With PET-OMAD-S (machine-learned potential), we obtain for Ti2SiN (R-3m) a softest optical mode frequency at q = 0 (negative if unstable) of 170.4 1/cm. With DFT (PBEsol), we obtain for TaNi (P4/nmm) a mean density of states in a window of roughly ±0.2 eV centred on EF of 0.541 states/eV per atom, a mean Fermi velocity ⟨vF⟩ of 4.344 10⁵ m/s, a G_VRH of 86.96 GPa, a Young's modulus (Voigt–Reuss–Hill average) of 231.7 GPa, a single-crystal elastic constant C11 of 298.1 GPa and a single-crystal elastic constant C12 of 205.7 GPa. With HSEsol, we obtain for BaMgIn3 (I4mm) a mean density of states in a window of roughly ±0.2 eV centred on EF of 0.234 states/eV per atom. With r2SCAN meta-GGA, we obtain for Cd4S3Se (R3m) a cell length a of 4.199 Å, a unit cell dimension c of 41.19 Å, a mass per unit volume of 4.947 g/cm^3 and an average nearest-neighbour interatomic distance of 2.556 Å. With GFN1-xTB (tight binding), we obtain for In4P3Sb (R3m) (fixed In4As3Sb cell) (remark: without LO-TO splitting) a highest Γ-point phonon frequency of 312 1/cm. With DFT (PBEsol), we obtain for Os3As2 (P-3m1) a calculated band-gap energy of 0.00 eV. Calculations on TiMnTe4 (titanium manganese telluride) (P-3m1) with r2SCAN+rVV10 yield a net magnetization of 0.52 μB per atom. Calculations on Ti4TaV3Mn2 (Amm2) (+3% uniaxial strain along [100], other dimensions held) with PET-OMAD-S (machine-learned potential) (remark: without LO-TO splitting) yield a highest Γ-point phonon frequency of 290 1/cm.